Computed values

Within transition-state theory on HSE06-D3(BJ)//r2SCAN+rVV10, the reaction SiMe2(NMe2)2 → SiMe2(NMe2)* + NMe2* (SiMe2(NMe2)2 = bis(dimethylamino)dimethylsilane) on amorphous HfO2 surface with an OH density of 6.7 nm⁻² (1.19 nm² cell, gas at 10 Pa) (remark: r2SCAN+rVV10 missed its lab check on sticking probabilities; one patch of a glass that a learned potential made; with estimated vibrations) is found to have a log10 of the first-order rate constant for reaction of the adsorbed species, in s⁻¹, at 250 °C of -2.6. COS adsorbed at the bare (100) facet of TiN (coverage 0.86 per nm², intact) was studied in r2SCAN+rVV10 (remark: this method missed its lab check), where its ΔE_ads (negative means binding) equals -1.52 eV. An O atom (bonded to 4 In; 3.13 Å from the defect) at an O vacancy holding two H (charge 0; as two H on metals; the missing O was bonded to 4 In; nearest metals In at 2.0 Å, In at 2.1 Å, In at 2.9 Å, In at 3.2 Å and In at 3.6 Å) in amorphous In2O3 was studied in r²SCAN (remark: such values missed their lab check; a learned potential made the glass; the structure isn't a minimum in HSE06; the sign means little, as η is near 1), where its ¹⁷O quadrupole coupling constant (C_Q) equals -2.20 MHz and its electric field gradient asymmetry parameter equals 0.90. interstitially incorporated Na in amorphous Nb2O5 (Fermi level at mid-gap) was studied in HSE06 on r2SCAN geometries (remark: not checked against measurements; a learned potential made the glass), where its energetically favored charge state equals 1 e.